DFT results

Pca2₁ HfO2 with 6.25% Ce on the cation sites, clamped to the polar phase's (111) plane at 0% biaxial strain, in its own lowest orientation, one quasi-random Hf30Ce2O64 cell | r2SCAN+rVV10 (remark: not checked against measurements) | min(apc, bpc, cpc) 5.051 Å | intermediate pseudo-cubic cell parameter 5.077 Å | longest pseudocubic lattice constant 5.248 Å
polar orthorhombic (Pca21) ZrO2 with Sc on 6.25% of the cation sites and compensating vacancies on 1.56% of the O sites, clamped to the polar phase's (111) plane at -1% biaxial strain, in its own lowest orientation, one quasi-random Zr30Sc2O63 cell | PBEsol (remark: not checked against measurements) | min(apc, bpc, cpc) 5.035 Å | intermediate pseudo-cubic cell parameter 5.066 Å | longest pseudocubic lattice constant 5.221 Å